Formula; Functional; Remark; Result
HfO₂(011) (Pbca)/rhombohedral LiCoO₂(0001) junction; r²SCAN+rVV10; -; "work of separation 2.05 J/m^2; smallest cross-interface atomic separation 1.81 Å; interface dipole potential step ΔV 2.92 eV"
orthorhombic RbO(011)/rhombohedral Al₂O₃(0001) junction; r²SCAN+rVV10; -; "work of separation 1.29 J/m^2; smallest cross-interface atomic separation 1.78 Å; interface dipole potential step ΔV -2.50 eV"
rhombohedral LaAlO₃(0001)/hexagonal WS₂(0001) junction; r²SCAN+rVV10; -; "work of separation 0.365 J/m^2; smallest cross-interface atomic separation 2.93 Å; interface dipole potential step ΔV -0.110 eV"
rhombohedral CdCl₂(0001)/rhombohedral Sb₂Te₂Se(0001) junction; r²SCAN+rVV10; -; "work of separation 0.195 J/m^2; smallest cross-interface atomic separation 3.61 Å; interface dipole potential step ΔV -0.0125 eV"
cubic Fe(110)/cubic NaCl(100) junction, coincidence cell 2; r²SCAN+rVV10; this method failed a lab check: work of separation; work of separation 0.477 J/m^2
delafossite PtCoO₂(0001)/tetragonal CuAl₂(110) junction; r²SCAN+rVV10; -; "work of separation 6.59 J/m^2; smallest cross-interface atomic separation 2.47 Å; CPD 0.805 eV"
cubic LaSb(100)/cubic BaSnO₃(100) junction; r²SCAN+rVV10; this method failed a lab check: work of separation; work of separation 1.34 J/m^2
cubic ScSe(100)/antifluorite Ir₂P(100) junction; r²SCAN+rVV10; -; "work of separation 3.48 J/m^2; smallest cross-interface atomic separation 2.74 Å; CPD -2.19 eV"